Calculated properties

crystal & space group & case & method & result \\
\hline
trigonal SrRuAlO$_6$ & P312, #149 & - & PBEsol+DMFT & largest long-lived d-shell local moment in the paramagnetic state 0.645 Bohr magnetons; largest instantaneous d-shell magnetic moment 1.767 Bohr magnetons \\
Ir2Rh3Co5 & P3m1 & Fe substituting for Co (site 3 of 5), 20% Fe & PBEsol+DMFT & largest long-lived d-shell local moment in the paramagnetic state 1.741 Bohr magnetons; largest instantaneous d-shell magnetic moment 2.393 Bohr magnetons \\
Nb4ZnSnC2 & P-6m2 & neutral Sn-on-Nb antisite (site 1 of 2), 32-atom cell & PBEsol+DMFT & largest long-lived d-shell local moment in the paramagnetic state 0.106 Bohr magnetons; largest instantaneous d-shell magnetic moment 1.719 Bohr magnetons \\
Ti5Zn4Al & P4/mmm & - & PBEsol+DMFT & largest long-lived d-shell local moment in the paramagnetic state 0.443 Bohr magnetons; largest instantaneous d-shell magnetic moment 1.766 Bohr magnetons; QP mass enhancement 1.448 \\